First-principles data

Calculations on C at a vacancy trap on the Mo sublattice of Mo1 N1 in Pnma, orthorhombic (C in a 1N shell, host N pushed off the lattice, vacancy formation included, source CH4, product H2, removed Mo as the pure element) with RPBE on rescaled r²SCAN geometries (remark: not checked against measurements; the defect's cell may have distorted, which slightly raises its energy) yield a solution energy without ZPE correction of 4.59 eV and a solution energy E_sol with r²SCAN ZPE of 4.07 eV.

Calculations on Pd migration by the interstitial mechanism in Ti2AlC in P63/mmc with PBEsol on r²SCAN geometries (remark: not checked against measurements) yield an in-plane migration barrier, (001) plane of 0.47 eV, an upper bound on the barrier to 3D long-range migration, E_m of 7.39 eV and a transition-state solution energy of Pd, highest saddle, vs. elemental bulk Pd of 0.29 eV.

With rev-vdW-DF2, we obtain for atomic O on CO-precovered (8.6 nm⁻²) Ni/Si-terminated NiSi(111) (surface cell area 1.16 nm²) (remark: this method missed its lab check on clean surfaces; the surface itself rearranges; the layer rearranges into a higher form than its reference, and a lower one may exist) a formation energy ΔE_f with respect to gaseous H2O and H2 of -1.05 eV and a ΔΔE_ads vs. clean surface (positive = weaker binding) of 0.24 eV.

With transition-state theory on HSE06//r²SCAN+rVV10 with r²SCAN+rVV10's prefactor, we obtain for F/GaAs(110) (single adatom, bare surface) (remark: the same calculation in r2SCAN+rVV10 missed its lab check on barriers; the program warned about an electronic state; the prefactor is assumed, and may be tenfold off) a per-path rate constant for hopping in the lowest-barrier direction at 25 °C of 1.6e-05 s⁻¹, a per-path rate constant for hopping in the lowest-barrier direction at 100 °C of 0.059 s⁻¹, a per-path rate constant for hopping in the lowest-barrier direction at 250 °C of 680 s⁻¹ and a per-path rate constant for hopping in the lowest-barrier direction at 400 °C of 120000 s⁻¹.

Calculations on an F atom (in C4F5; bonded to C; F-C 1.36 Å; one of 4 alike) of reacted hexafluorobutadiene (split into C5H3F5 (with CH3 from the slab, with no bond to the surface) and F (on Si)) on amorphous SiO2 with 4.1 Si-CH3 per nm² (coverage 0.69 per nm²) with r²SCAN ΔSCF on r²SCAN+rVV10 geometries (remark: not checked against measurements; one small patch, and a learned potential made the glass; other products may be lower) yield a F 1s BE shift from gas-phase C4F6 F bonded to C with a 1.31 Å F–C bond of -2.58 eV, an initial-state part of the F 1s shift (relative to F bonded to C in gaseous C4F6, F-C 1.31 Å) of -1.63 eV and a final-state (screening) part of the F 1s shift (relative to F bonded to C in gaseous C4F6, F-C 1.31 Å) of -0.95 eV.

Calculations on the reaction HCl(g) → HCl(surface, split or whole) on initially bare α-MoO3(010), after adsorbing 3.1 HCl per nm² (1.29 nm² cell) with rev-vdW-DF2//r²SCAN+rVV10 (remark: not checked against measurements; a rebuilt layer, which a real surface needn't reach; the slab may be too thin) yield a coverage-averaged reaction energy, 0 → this coverage of -0.29 eV and a ΔE_r averaged over the coverage interval starting at 1.5 nm⁻² and ending at this coverage of -0.41 eV.

Calculations on a Ga atom (bonded to 4 O; 2.56 Å from the defect) at interstitial H (charge +1; as a hydroxyl; nearest metals Zn at 2.3 Å, Ga at 2.5 Å, Ga at 2.6 Å, Zn at 2.7 Å and Ga at 3.1 Å) in amorphous oxide with a metal composition of In:Ga:Zn = 1:3:6 with DFT (r2SCAN) (remark: such values missed their lab check; a learned potential made the glass) yield a ⁷¹Ga quadrupolar coupling constant C_Q of -9.2 MHz and an EFG asymmetry parameter η of 0.23.

Calculations on the Ge_Hf defect in a Mo(110)/monoclinic HfO2(010)/Mo(110) capacitor (O excess of 5.6 nm⁻²) (interface 1, 2.8 Å from the electrode's outermost plane, site with 7 O neighbours, 9.4×10¹³ per cm²) with DFT-PBEsol (remark: one site in one model; includes another atom's leaving its site) yield a number of electrons transferred from the defect to the electrode (Bader) of -0.81 and a Bader effective charge of the Ge atom (negative = electrons gained) of 1.33 e.

With RPBE on rescaled r²SCAN geometries, we obtain for a suspended (101)-oriented film, 2 nm in thickness, of Al3 Zr1 in I4/mmm, tetragonal (D0₂₃, 41 atomic layers, symmetric Al termination, cleaved 0.49 Å above the next Al plane, 300 K, transport along [1-1-1]) (remark: not checked against measurements) a ballistic conductance per unit width of 5.77 G₀/nm, a conductance per unit cross-section in the ballistic limit of 0.221 ×10¹⁵ S/m², a ballistic conductance per unit area normalised by its bulk value of 0.726 and a bulk-normalized conductivity (CRTA, same τ as bulk) of 0.304.

With PBEsol on HSE06 geometries, we obtain for C on Al's site next to Zr on Al's site in α-Al2O3 in R-3c (charge -1, spin 1/2, about C1 symmetry, nucleus: C with 1 O at 1.28 Å and 1 Zr at 2.24 Å, part of the defect and with the most spin) (remark: this charge is never the stable one) an A_iso(¹³C) of 177 MHz, an axial component b of the carbon-13 hyperfine tensor (A∥ = a + 2b) of 70.8 MHz and a N↑ − N↓ in the atom's Voronoi cell of 0.638 electrons.

Calculations on the reaction SiH2I2* → SiH2I* + I* on Co/Si-terminated CoSi(100) precovered with 1.9 (Cp) per nm² (surface cell area 1.56 nm²) with optB88-vdW//rev-vdW-DF2 (remark: not checked against measurements; it may split as it lands) yield a reaction energy for separately adsorbed reactants and products of -0.38 eV.

With r²SCAN+rVV10, we obtain for the band of the skeletal bend at CH2 bonded to C and N (one mode per cell) at the reacting site after the step Hf(NEtMe)4 → Hf(NEtMe)3* + NEtMe* on bare Si(100), with buckled dimers (p(2×2)) (1.2 nm² cell) (remark: not checked against measurements; the product may have lower forms) an IR intensity per cell with the field normal to the surface of 0.3 km/mol.

Calculations on Y on Al's site next to Zn on Al's site in wurtzite AlN in P63mc (charge +1, spin 1, about C1 symmetry, nucleus: Al with 4 N at 1.87 to 1.91 Å, 4.61 Å from the atom with the most spin) with hybrid DFT (HSE06) (remark: the isotropic part lacks core polarization) yield an isotropic hyperfine parameter a for ²⁷Al of -12.3 MHz and a b(²⁷Al) = (A_∥ − A_iso)/2 of 0.56 MHz.

Calculations on an In atom (neighbours O at 2.10, 2.16, 2.16, 2.21, 2.22 and 2.35 Å; nearest metal In at 2.95 Å; 2.31 Å from the defect) at an O vacancy (charge +2; the missing O was bonded to 4 In; nearest metals In at 2.3 Å, In at 2.7 Å, In at 2.7 Å, In at 2.9 Å and In at 3.5 Å) in indium zinc oxide (amorphous, 5 In per 1 Zn) with LAK ΔSCF on r²SCAN geometries (remark: not checked against measurements; a learned potential made the glass; includes a lasting rearrangement of the glass; without the cell's charged background, about 0.2 eV higher per unit of positive charge) yield an In 3d BE shift vs. mean In BE of the defect-free film of 0.03 eV.

With HSE06 on r²SCAN geometries, we obtain for an O atom (bonded to 3 Ga; 2.99 Å from the defect) at an O vacancy with one H 2.2 Å away (charge -1; as H on metal; the missing O was bonded to 1 In, 1 Ga and 2 Zn; the metals nearest to the vacant site are Ga at 1.7 Å, Zn at 1.8 Å, Zn at 2.3 Å, In at 2.4 Å and Zn at 2.9 Å) in amorphous InGaZnO4 cooled from the melt at 3 K/ps (remark: such values missed their lab check; a learned potential made the glass; metals trap two of the electrons, and in HSE06 such forms are almost never as stable as charge +1) a C_Q(¹⁷O) of 4.89 MHz.

With RPBE on rescaled r²SCAN geometries, we obtain for P at a vacancy trap on the Ru sublattice of Al3 Ru2 in I4/mmm, tetragonal (P coordination: 4 Ru + 5 Al, one Al shifted from Al site to Ru site, includes vacancy creation, P source: PH3 (H2 evolved), reference for removed Ru: pure element) (remark: not checked against measurements) a solution energy without ZPE correction of 0.92 eV and a solution energy E_sol with r²SCAN ZPE of 0.75 eV.

With DFT-PBEsol, we obtain for tungsten segregated at the Ir(111)∥N-terminated wz-AlN(000-1) coincidence interface (area per solute 0.77 nm², supercell with 4:3 surface cells, rotation angle 30°, in-plane strains in AlN of 1% and 1%) (remark: the same calculation in r2SCAN missed its lab check; an idealized interface, with no sites tried inside the AlN; the fracture surfaces are metastable; includes a transfer of charge that parted faces wouldn't have) an effect of solute on work of separation, per solute atom, Rice-Wang (positive = cohesion-enhancing, negative = embrittling), AlN-side fracture surface carrying the solute of -1.07 eV.

Calculations on the reaction Si2H6(g) + Cl* → SiH3* + SiH3Cl(g) (exchange with a surface group; the two bonds swap partners) at a surface Ge atom on chlorine-passivated germanium (001) surface with 2×1 periodicity (2.56 nm² surface cell) with r²SCAN+rVV10 yield a zero-point correction to E_a from the adsorbed state of -0.03 eV, a zero-point correction to E_TS, with the separated reactants as the zero of energy of -0.01 eV, a zero-point vibrational energy (ZPVE) correction to the adsorption energy of the reactant before it reacts of 0.03 eV and a zero-point correction to ΔE_rxn, from the separated reactants to the separated products of 0.04 eV.

Calculations on the band of the free S-H stretch of weakly hydrogen-bonded SH2 bonded to Zn (one mode per cell) at the reacting site after the step S-H* + HfCl4 → S-HfCl3* + HCl on zinc-blende ZnS(110) with 1 ML of H2S (one per surface Zn), one-third dissociated into SH and H (cell area 1.2 nm²) with rev-vdW-DF2 (remark: the product may have lower forms) yield a mean bond length ⟨r⟩ of the stretching bonds of 1.359 Å.

With r²SCAN+rVV10, we obtain for the reaction NH2(g) + H* → NH3(g) (abstraction by a radical) at a surface N adatom on InN(0001)-(2×2):H with N adatoms (1.30 nm² surface cell) (remark: not checked against measurements; the surface has already gained unpaired spins) an adsorption energy before reaction, E(adsorbed) − E(separated) of -1.40 eV.

With LAK with a full core hole on r²SCAN geometries, we obtain for an O atom (neighbours Zn at 1.92 Å (which has 4 O), Zn at 2.02 Å (4 O), In at 2.16 Å (5 O), Zn at 2.16 Å (4 O); 2.25 Å from the defect) at an O vacancy (charge 0; the missing O was bonded to 3 In and 1 Zn; nearest metals In at 1.9 Å, Zn at 2.3 Å, In at 2.4 Å, In at 2.5 Å and Zn at 2.8 Å) in amorphous oxide with a metal composition of In:Ga:Zn = 2:1:3 (spectral broadening 1 eV, measured ZnO peak used as the energy calibration standard) (remark: such values missed their lab check; a learned potential made the glass; it may ionize in a larger cell) an E_onset (O K-edge, σ = 0.25 Mb) of 531.65 eV, a center of gravity of the O K-edge absorption from 528 to 548 eV of 538.32 eV, a photon energy of the 1st of 3 absorption maxima at the oxygen K edge of 533.3 eV, an O K-edge absorption peak energy (2nd of 3 peaks) of 535.0 eV and a hν at O K-edge XAS peak 3 of 3 of 537.3 eV.

Calculations on the reaction Si-Si + HCl → Si-Cl + H-Si of one molecule with one Si-Si bond in x = 1.5 composition of a-SiOₓ modeled by Si44O66 (breaking one 2.38 Å bond picked to give a low-energy transition state, where the target Si bonds to 3 O and 1 Si and the outgoing Si to 2 O and 2 Si, making angles of 108°, 108° and 115° with the bond being broken) with PBE0-D3(BJ) on r²SCAN+rVV10 geometries (remark: the glass is a bond-switching model; the highest of 2 saddles) yield a computed gamma-point energy gap of the simulation cell at the TS geometry of 4.60 eV.

With RPBE ΔSCF on r²SCAN+rVV10 geometries, we obtain for a C atom (bonded to 3 H and C; one of 3 alike) of intact adsorbed (3-aminopropyl)triethoxysilane on pristine molybdenum (110) substrate (surface coverage 0.65 nm⁻²) (remark: its lab check passed, but had no case like this; the hole is probably overscreened in this small cell) a binding energy of the C 1s photoemission line (zero at the Fermi level, calibrated using one measured line) of 285.67 eV.

With DFT (r2SCAN), we obtain for B at an interstitial site in C1 Hf1 in Fm-3m, cubic (most favorable position, B surrounded by 3 C and 1 Hf atoms) a shortest B-C interatomic distance of 1.70 Å, a shortest B-Hf interatomic distance of 2.12 Å and a d(B–nearest ideal Hf site) of 1.71 Å.

With B3LYP-D4/C-PCM, we obtain for the second transition state in the aqueous oxidation of the Si-Si bond of SiF3-Si(OH)3 (a cluster model of silicon) by peracetic acid (3 further explicit waters, etchant at 1 mol/L, multistep oxidation; at this point: Si-O forms, Si-Si breaks, O-O breaks and H transfer) a Si–Si distance to the leaving group of 2.453 Å and a magnitude of the unstable-mode frequency of 434 cm^-1.

Calculations on a Zn atom (bonded to 5 O; 2.56 Å from the defect) at interstitial H (charge +1; as a hydroxyl; nearest metals Zn at 2.2 Å, Zn at 2.4 Å, Zn at 2.5 Å, Zn at 2.6 Å and Zn at 3.0 Å) in amorphous In-Zn oxide (In:Zn = 1:5) with LAK on r²SCAN geometries (remark: such values missed their lab check; a learned potential made the glass; includes a lasting rearrangement of the glass) yield a ⁶⁷Zn quadrupole coupling constant (C_Q) of 9.4 MHz.

Calculations on an O atom (of a hydroxyl; neighbours Ga at 1.89 Å (which has 5 O), Zn at 2.00 Å (4 O); H at 0.976 Å; 0.98 Å from the defect) at interstitial H (charge +1; as a hydroxyl; nearest metals Ga at 2.4 Å, Zn at 2.6 Å, Ga at 2.7 Å, Ga at 3.3 Å and In at 3.4 Å) in amorphous oxide with a metal composition of In:Ga:Zn = 1:2:1 with DFT (r2SCAN) (remark: such values missed their lab check; a learned potential made the glass; the sign means little, as η is near 1) yield a C_Q(¹⁷O) of -6.05 MHz and an EFG asymmetry parameter η of 0.91.

With r²SCAN on r²SCAN+rVV10 geometries, we obtain for a surface O atom (bonded to 3 Hf, and to Ta of the adsorbate; 1.0 Å below the adsorbate-free surface's top heavy atom; one of 2 alike) beside reacted TaF5 (split into F4Ta (on Hf and O) and F (on Hf)) on bare (-111) surface of monoclinic HfO2 (surface coverage 0.76 nm⁻²) (remark: other products may be lower) a Bader atomic charge q(O) in the electronic ground state of -1.34 e, a Bader atomic charge q(O) in the core-hole final state, hole charge counted of -0.82 e and a range (max − min) of O 1s shifts over like atoms in the initial-state approximation of 0.12 eV.

With r²SCAN on HSE06 geometries, we obtain for a Bi-on-Si substitution in β-Si3N4 (charge 0, spin 1/2, about Cs symmetry, nucleus: N with 2 Si at 1.68 to 1.69 Å and 1 Bi at 2.09 Å, 3.48 Å from the atom with the most spin) (remark: this charge is never the stable one) a ¹⁴N nuclear quadrupole coupling constant of -2.60 MHz and a N↑ − N↓ in the atom's Voronoi cell of 0.145 electrons.

With r²SCAN+rVV10, we obtain for a surface Pt atom (bonded to H and 9 Pt, and to Si of the adsorbate; 0.2 Å above the adsorbate-free surface's top heavy atom; one of 2 alike) beside reacted SiH2Cl2 (split into Cl2Si (on Pt) and 2 × H (on Pt)) on pristine platinum (111) substrate (surface coverage 0.94 nm⁻²) (remark: other products may be lower) a platinum–hydrogen bond length of 1.86 Å, a lower end of the Pt–Pt bond-length range of 2.79 Å, a longest Pt-Pt bond distance of 2.91 Å and a substrate–adsorbate bond distance d(Pt–Si) of 2.28 Å.

Calculations on the elementary step PH2* + * → PH* + H* on Ni2Al3(10-11) with Al termination with RPBE//rev-vdW-DF2 (remark: not checked against measurements) yield a reaction energy for separately adsorbed reactants and products of -0.44 eV.

With hybrid DFT (HSE06), we obtain for the H–Si complex (H_i–Si_C) in 4H-SiC (ground-state structure at each charge state q) (remark: not checked against measurements) a transition level ε(+1/-1) measured from the VBM of 1.84 eV, a pressure dependence of the (+1/-1) level above E_V, d(E_T − E_V)/dP of 8 meV/GPa and a linear pressure coefficient of E_CBM − ε(+1/-1) of -6 meV/GPa.